Computed values

the transition state of the gas-phase ligand exchange Ir(acac)(CO)2 + AlH(CH3)2 → IrH(CO)2 + Al(acac)(CH3)2 (singlet path, step 2 of 2; acac: acetylacetonate) was studied in ωB97X-D3(BJ), where its distance between the Al and O atoms that become bonded in the reaction equals 1.87 Å and its Mayer bond index of the Al-O bond that the reaction creates equals 0.83. the reactant complex of the gas-phase ligand exchange Sc(acac)3 + AlH3 → ScH(acac)2 + AlH2(acac) (singlet; acac: acetylacetonate) was studied in ωB97X-D3(BJ), where its distance between the Al and O atoms that become bonded in the reaction equals 1.95 Å and its Mayer bond index of the Al-O bond that the reaction creates equals 0.47. Within ωB97X-D3(BJ), the product complex of the gas-phase ligand exchange Ir(acac)(cod) + AlI3 → Ir(cod)I + Al(acac)I2 (singlet; acac: acetylacetonate, cod: 1,5-cyclooctadiene) is found to have a distance between the Al and O atoms that become bonded in the reaction of 1.81 Å and a Mayer bond index of the Al-O bond that the reaction creates of 1.60. the Ta(CH3O)4(CH3)···Al(CH3O)(CH3)2 product complex formed by gas-phase ligand exchange between Ta(CH3O)5 and Al(CH3)3 (spin singlet) was studied in ωB97X-D3(BJ), where its distance between the Al and O atoms that become bonded in the reaction equals 1.83 Å and its Mayer bond index of the Al-O bond that the reaction creates equals 0.66.